Calculated properties

crystal & space group & system & lab value & method & theoretical band gap E$_{g}$ [eV] \\
\hline
gallium(III) nitride (GaN) & - & - & band gap 3.4 eV (2H) & HSE06@PBE & 2.93 \\
Al2 Lu1 O6 Y1 & P4/mmm & at 8 GPa & - & r2SCAN & 3.55 \\
Ge9 Si1 & I$\bar{4}$m2 & - & - & PBEsol & 0.23 \\
Cs2 Pb1 Se3 & C2/m & at 1.5 GPa & - & HSE06@PBE & 0.90 \\
Al1 V1 & P$\bar{6}$m2 & +1.5% biaxial strain in the (0001) plane & - & PBE & 0.00 \\
C1 In3 Ni9 & P4/mmm & - & - & LDA & 0.00 \\
Ge2 Sb1 Sc1 Se5 & P3m1 & - & - & LDA+SOC & 0.39 \\
Hg1 S2 Sn1 & P$\bar{6}$m2 & - & - & LDA & 0.00 \\
WSiC2 & P3m1 & -2.4% biaxial strain in the (10-10) plane & - & PBEsol & 0.00 \\
Bi1 Fe2 O6 Ti1 & R3 & +3% biaxial strain in the (0001) plane & - & PBEsol & 0.00 \\
cubic strontium titanium oxide & Pm$\bar{3}$m & - & band gap 3.2 eV (bulk) & GW (G₀W₀@PBE) & 3.39 \\
Al1 N2 Sc1 & C2/m & - & - & revTPSS & 1.51 \\